Crystal	Symmetry	System	Method	Atomic volume [Å³/atom]
Li₃Sc₃Ag₃Al₂Ga	Imm2, No. 44	-0.5% equibiaxial strain in (001)	PET-MAD-S 1.6 (machine-learned potential)	17